Computed values

rev-vdW-DF2//r2SCAN+rVV10 predicts that the reaction HfCp(NMe2)3 → Hf(C5H5)(NMe2)2* + NMe2* (HfCp(NMe2)3 = (cyclopentadienyl)tris(dimethylamido)hafnium) at a full inhibitor layer of acetic acid (bound by AcOH → C2H3O2* + ½ H2; 7.6 per nm²) on bare Ru(0001) (1.57 nm² cell) (remark: not checked against measurements; a structure isn't fully relaxed; a surface atom is drawn up, over an unknown barrier; from a constrained structure, not a true saddle) has a transition-state energy (relative to the separated reactants) of 7.01 eV, an activation barrier (from the adsorbed state) of 7.51 eV and a shift of the transition-state energy by the inhibitor (inhibited less uninhibited surface, each at its best site) of 8.79 eV. r2SCAN+rVV10 gives the reaction Hf(NMe2)4 → HfC8H24N4(H)* (in which the surface's O-H bond parts, with what it took from the surface in brackets; Hf(NMe2)4 = tetrakis(dimethylamido)hafnium) at a full inhibitor layer of ethanol (bound by EtOH + OH* → C2H5O* + H2O; 5.9 per nm²), less one molecule per cell, on a-HfO<sub>2</sub> with a surface OH coverage of 6.7 per nm² (A = 1.19 nm² per cell) (remark: not checked against measurements; one patch of a glass that a learned potential made) a transition-state energy (relative to the separated reactants) of -0.18 eV, an activation barrier (from the adsorbed state) of 0.66 eV and a shift of the transition-state energy by the inhibitor (inhibited less uninhibited surface, each at its best site) of 2.27 eV. r2SCAN+rVV10 predicts that the reaction Mo(PhEt)2 → Mo(PhEt)* + PhEt* (Mo(PhEt)2 = bis(ethylbenzene)molybdenum) at a full inhibitor layer of ethanol (bound by EtOH → C2H5O* + ½ H2; 5.9 per nm²) on pristine Mo(110) (A = 1.54 nm² per cell) (remark: not checked against measurements; from a constrained structure, not a true saddle; the inhibitors move aside, over an unknown barrier; the top may be a constrained point on the way into the layer) has a transition-state energy (relative to the separated reactants) of 3.29 eV, an activation barrier (from the adsorbed state) of 3.80 eV and a shift of the transition-state energy by the inhibitor (inhibited less uninhibited surface, each at its best site) of 6.55 eV. HSE06-D3(BJ)//r2SCAN+rVV10 predicts that the reaction [C2H3O2]* + MoOCl4 → Cl* + [C2H3O2]MoOCl3* at a full inhibitor layer of acetic acid (bound by AcOH + OH* → C2H3O2* + H2O; 5.4 per nm²) on amorphous Al2O3 with 7.2 OH per nm² (1.11 nm² cell) (remark: not checked against measurements; an unconfirmed saddle; one patch of a glass that a learned potential made; other bonds change too; the reference layer relaxed to a lower form; the slab has a lower form) has a transition-state energy (relative to the separated reactants) of 1.12 eV and an activation barrier (from the adsorbed state) of 2.12 eV. optB88-vdW//r2SCAN+rVV10 gives the reaction [CHO2]* + MoO2Cl2 → Cl* + [CHO2]MoO2Cl at a full inhibitor layer of HCOOH (bound by HCOOH + NH2* → CHO2* + NH3; 4.3 per nm²) on amorphous Si3N4 with 4.3 NH2 and 4.3 NH per nm² (1.16 nm² cell) (remark: not checked against measurements; from a constrained structure, not a true saddle; its edge-sharing tetrahedra may be unusually reactive; one patch of a glass that a learned potential made; the slab has a lower form) a transition-state energy (relative to the separated reactants) of -0.46 eV and an activation barrier (from the adsorbed state) of 0.49 eV. r2SCAN on r2SCAN+rVV10 geometries gives the reaction Si-O + H2O → Si-OH + H-O of one molecule with one Si-O bond in amorphous carbon-doped silicon oxide (SiCOH) with a methyl/Si molar ratio of unity (represented by Si<sub>22</sub>C<sub>22</sub>O<sub>33</sub>H<sub>66</sub>) (mean value for 3 representative bonds) (remark: barely checked against measurements; the glass is a bond-switching model; probably about 0.2 eV too low, to judge by coupled cluster on molecules) a transition-state energy (relative to the free gas and the empty glass) of 1.44 eV and an activation barrier (from the molecule's lowest state beside the bond) of 1.62 eV. rev-vdW-DF2 on r2SCAN+rVV10 geometries gives the reaction B-O + H2O → B-OH + H-O of one molecule with one B-O bond in BPSG (Si<sub>28</sub>B<sub>6</sub>P<sub>4</sub>O<sub>75</sub> model, Si:B:P = 14:3:2) (lowest obtained in a survey of bonds of the same type) (remark: barely checked against measurements; the glass is a bond-switching model; probably about 0.2 eV too low, to judge by coupled cluster on molecules) a transition-state energy (relative to the free gas and the empty glass) of 0.32 eV. HSE06-D3(BJ)//r2SCAN+rVV10 gives the reaction O-[C5H13O2Si]* + HfCl4 → O-HfCl3* + [C5H13O2Si]Cl* at a full inhibitor layer of trimethoxy(propyl)silane (bound by Si(nPr)(OMe)3 + H* → SiC5H13O2* + CH4O; 2.0 per nm²) on a-TiO<sub>2</sub> with a surface OH coverage of 4.1 per nm² (A = 1.46 nm² per cell) (remark: not checked against measurements; one patch of a glass that a learned potential made; the top may be a constrained point on the way into the layer) a transition-state energy (relative to the separated reactants) of -0.67 eV. r2SCAN+rVV10 gives the reaction Si-Si + HF → Si-F + H-Si of one molecule with one Si-Si bond in amorphous SiOₓ with x = 1.5 (modelled as Si44O66) (mean over 3 typical bonds) (remark: barely checked against measurements; the glass is a bond-switching model; probably about 0.2 eV too low, to judge by coupled cluster on molecules; at some sites a higher saddle may lie on the way) a transition-state energy (relative to the free gas and the empty glass) of 1.18 eV and an activation barrier (from the molecule's lowest state beside the bond) of 1.28 eV. r2SCAN+rVV10 gives the reaction Si-Si + HF → Si-F + H-Si of one molecule with one Si-Si bond in Si<sub>52</sub>N<sub>56</sub>H<sub>16</sub> model of Si-rich a-SiN:H with 13% hydrogen content (mean value for 3 representative bonds) (remark: barely checked against measurements; the glass is a bond-switching model; probably about 0.2 eV too low, to judge by coupled cluster on molecules; many such bonds gave no path) a transition-state energy (relative to the free gas and the empty glass) of 1.46 eV and an activation barrier (from the molecule's lowest state beside the bond) of 1.78 eV. rev-vdW-DF2//r2SCAN+rVV10 gives the reaction O-H* + HfCp(OMe)3 → O-Hf(C5H5)(OMe)2* + MeOH (HfCp(OMe)3 = (cyclopentadienyl)trimethoxohafnium) at a full inhibitor layer of (dimethylamino)trimethylsilane (bound by SiMe3(NMe2) + H* → SiC3H9* + C2H7N; 2.8 per nm²) on amorphous SiO2 with 4.1 OH per nm² (1.45 nm² cell) (remark: not checked against measurements; one patch of a glass that a learned potential made; the slab has a lower form) a transition-state energy (relative to the separated reactants) of 0.89 eV, an activation barrier (from the adsorbed state) of 1.47 eV, a shift of the transition-state energy by the inhibitor (inhibited less uninhibited surface, each at its best site) of 1.89 eV, a reaction energy (from the separated reactants to the adsorbed products) of 0.82 eV and a reaction energy (from the separated reactants to the separated products) of 1.04 eV. HSE06-D3(BJ)//r2SCAN+rVV10 gives the reaction pyridine → C5H4N* + H* (by C-H scission) on native cobalt oxide, modelled as wurtzite CoO(0001) with 5.7 bridging OH/nm² (A = 1.40 nm² per cell) (remark: r2SCAN+rVV10 missed its lab check on barriers; a lower path may exist; other bonds change too) a transition-state energy (relative to the separated reactants) of 0.09 eV. rev-vdW-DF2//r2SCAN+rVV10 predicts that the reaction AlMe3 → C3H8Al* + H* (by C-H scission; AlMe3 = trimethylaluminium) at a full inhibitor layer of butanethiol (bound by BuSH → C4H9S* + ½ H2; 6.1 per nm²) on bare Cu(111) (1.48 nm² cell) (remark: not checked against measurements; a structure isn't fully relaxed; from a constrained structure, not a true saddle; includes a rearrangement of the surface; the inhibitors move aside, over an unknown barrier) has a transition-state energy (relative to the separated reactants) of 3.05 eV, an activation barrier (from the adsorbed state) of 3.36 eV and a shift of the transition-state energy by the inhibitor (inhibited less uninhibited surface, each at its best site) of 2.72 eV. r2SCAN+rVV10 predicts that the reaction S-S + HF → S-F + H-S of one molecule with one S-S bond in GeS<sub>2</sub> with an amorphous structure (at one 2.06 Å bond picked for a low transition state, with the attacked S bonded to 2 S, and the leaving S to 1 S and 1 Ge at an angle of 96° to the bond) (remark: barely checked against measurements; a learned potential made the glass; other bonds change too; probably about 0.2 eV too low, to judge by coupled cluster on molecules) has a transition-state energy (relative to the free gas and the empty glass) of 1.80 eV and an activation barrier (from the molecule's lowest state beside the bond) of 2.17 eV. optB88-vdW//r2SCAN+rVV10 predicts that the reaction HfCl4 → HfCl3* + Cl* at a full inhibitor layer of diethyl disulfide (bound by Et2S2 → 2 C2H5S*; 2.7 per nm²), less one molecule per cell, on bare W(110) (1.48 nm² cell) (remark: not checked against measurements; the inhibitors move aside, over an unknown barrier; the top may be a constrained point on the way into the layer) has a transition-state energy (relative to the separated reactants) of -0.71 eV and a shift of the transition-state energy by the inhibitor (inhibited less uninhibited surface, each at its best site) of 1.73 eV. rev-vdW-DF2 on r2SCAN+rVV10 geometries predicts that the reaction Si-CH3 + HF → Si-F + CH4 of one molecule with one Si-CH3 bond in hydrogenated amorphous SiCN with 39 atomic percent hydrogen (simulated as Si<sub>36</sub>N<sub>22</sub>C<sub>28</sub>H<sub>54</sub>) (mean value for 3 representative bonds) (remark: barely checked against measurements; the glass is a bond-switching model; probably about 0.2 eV too low, to judge by coupled cluster on molecules) has a transition-state energy (relative to the free gas and the empty glass) of 1.43 eV and an activation barrier (from the molecule's lowest state beside the bond) of 1.64 eV.